DFT results

At the EAM (force field) level, TiTaCo6 (space group P4/mmm) (remark: without LO-TO splitting) shows an ω_max(Γ) of 325 cm^-1.

According to DFT-PBEsol, TiCuAl2 intermetallic (space group P4/mmm) has an elastic stiffness coefficient c13 of 88.96 GPa, an elastic stiffness coefficient c33 of 189.0 GPa, an elastic stiffness coefficient c44 of 102.6 GPa, a Drude plasma energy ħω_p averaged over directions of 4.510 eV, a basal-plane Drude plasma energy ħω_p of 4.182 eV and a ħω_p,c of 5.103 eV.

According to PET-MAD-S 1.6 (machine-learned potential), TlBiTe2 (thallium bismuth telluride) (space group R-3m) has an average volume per atom of 35.7 A^3/atom.

At the DFT-r2SCAN level, eta-Cu2In (space group P63/mmc) (at 5 GPa) shows a volume strain ε_V of -3.822 %.